Simulation summary

Task: estimate the r2SCAN result for defective WZ Al0.75Sc0.25N ([V_cation] = 4.17% of cation sites, [V_N] = 4.17% of N sites, mutually compensating) (σ = 0, single SQS configuration, Al34Sc12N46) (remark: the same calculation in r2SCAN+rVV10 missed its lab check).
Answer: high-frequency dielectric constant perpendicular to the c axis 4.78 and optical dielectric constant along the c-axis 4.94

Q: What does r2SCAN give for wurtzite GaN with Y on 33.3% of the cation sites ((0001) film at -1% biaxial strain, one quasi-random Ga32Y16N48 cell) (remark: the same calculation in r2SCAN+rVV10 missed its lab check)?
A: The high-frequency dielectric constant perpendicular to the c axis is 5.96 and the optical dielectric constant along the c-axis is 6.03.

Task: estimate the HSE06 result for zinc- and silicon-codoped wurtzite GaN, with 4.17% and 4.17% of cation sites occupied, respectively (σ = 0, single SQS configuration, Ga44Zn2Si2N48) (remark: the same calculation in r2SCAN+rVV10 missed its lab check).
Answer: high-frequency dielectric constant perpendicular to the c axis 5.05 and optical dielectric constant along the c-axis 5.20

Q: What does r2SCAN give for wurtzite AlN with Sc on 33.3% of the cation sites, with the dopants confined to every second basal plane (stress-free, Al32Sc16N48 cell) (remark: the same calculation in r2SCAN+rVV10 missed its lab check)?
A: The high-frequency dielectric constant perpendicular to the c axis is 5.02 and the optical dielectric constant along the c-axis is 5.08.

Q: What does PBEsol give for wurtzite AlN with Lu on 50% of the cation sites (stress-free, one quasi-random Al24Lu24N48 cell) (remark: the same calculation in r2SCAN+rVV10 missed its lab check)?
A: The high-frequency dielectric constant perpendicular to the c axis is 5.82 and the optical dielectric constant along the c-axis is 6.16.

Q: What does r²SCAN+rVV10 give for wurtzite AlN with B on 16.7% of the cation sites, with the dopants filling adjacent basal planes in turn (stress-free, Al40B8N48 cell) (remark: this method missed its lab check)?
A: The high-frequency dielectric constant perpendicular to the c axis is 4.31 and the optical dielectric constant along the c-axis is 4.43.

Task: estimate the r2SCAN result for wz-Al0.67Sc0.33N with a cation-site La concentration of 12.5% (σ = 0, single SQS configuration, Al26Sc16La6N48) (remark: the same calculation in r2SCAN+rVV10 missed its lab check).
Answer: high-frequency dielectric constant perpendicular to the c axis 5.59 and optical dielectric constant along the c-axis 5.74

Q: What does PBEsol give for wz-GaN with a cation-site Lu concentration of 33.3% ((0001) epitaxial film, +1% biaxial strain, alloy modeled by one Ga32Lu16N48 SQS) (remark: the same calculation in r2SCAN+rVV10 missed its lab check)?
A: The high-frequency dielectric constant perpendicular to the c axis is 6.38 and the optical dielectric constant along the c-axis is 6.57.

Task: estimate the HSE06 result for wz-GaN with a cation-site Er concentration of 8.33% (σ = 0, single SQS configuration, Ga44Er4N48) (remark: the same calculation in r2SCAN+rVV10 missed its lab check).
Answer: high-frequency dielectric constant perpendicular to the c axis 5.23 and optical dielectric constant along the c-axis 5.37

Task: estimate the r²SCAN+rVV10 result for calcium- and tin-codoped wurtzite AlN, with 8.33% and 8.33% of cation sites occupied, respectively (σ = 0, single SQS configuration, Al40Ca4Sn4N48) (remark: this method missed its lab check).
Answer: high-frequency dielectric constant perpendicular to the c axis 4.57 and optical dielectric constant along the c-axis 4.77

Task: estimate the HSE06 result for magnesium- and hafnium-codoped wurtzite Al0.75Sc0.25N, with 2.08% and 2.08% of cation sites occupied, respectively (σ = 0, single SQS configuration, Al34Sc12HfMgN48) (remark: the same calculation in r2SCAN+rVV10 missed its lab check).
Answer: high-frequency dielectric constant perpendicular to the c axis 4.65 and optical dielectric constant along the c-axis 4.85

Task: estimate the PBEsol result for zinc- and silicon-codoped wurtzite GaN, with 8.33% and 8.33% of cation sites occupied, respectively (σ = 0, single SQS configuration, Ga40Zn4Si4N48) (remark: the same calculation in r2SCAN+rVV10 missed its lab check).
Answer: high-frequency dielectric constant perpendicular to the c axis 5.83 and optical dielectric constant along the c-axis 6.05

Q: What does LDA give for wurtzite Al0.75Sc0.25N with La on 16.7% of the cation sites ((0001) film at -3% biaxial strain, one quasi-random Al28Sc12La8N48 cell) (remark: the same calculation in r2SCAN+rVV10 missed its lab check)?
A: The high-frequency dielectric constant perpendicular to the c axis is 6.30 and the optical dielectric constant along the c-axis is 6.43.

Task: estimate the r²SCAN+rVV10 result for wz-GaN with a cation-site Sc concentration of 41.7% ((0001) epitaxial film, 0% biaxial strain, alloy modeled by one Ga28Sc20N48 SQS) (remark: this method missed its lab check).
Answer: high-frequency dielectric constant perpendicular to the c axis 5.82 and optical dielectric constant along the c-axis 6.01

Q: What does LDA give for zinc- and tantalum-codoped wurtzite AlN, with 8.33% and 4.17% of cation sites occupied, respectively (σ = 0, single SQS configuration, Al42Zn4Ta2N48) (remark: the same calculation in r2SCAN+rVV10 missed its lab check)?
A: The high-frequency dielectric constant perpendicular to the c axis is 4.82 and the optical dielectric constant along the c-axis is 5.05.

Task: estimate the PBEsol result for wz-GaN with a cation-site B concentration of 8.33% ((0001) epitaxial film, +1% biaxial strain, alloy modeled by one Ga44B4N48 SQS) (remark: the same calculation in r2SCAN+rVV10 missed its lab check).
Answer: high-frequency dielectric constant perpendicular to the c axis 5.91 and optical dielectric constant along the c-axis 6.02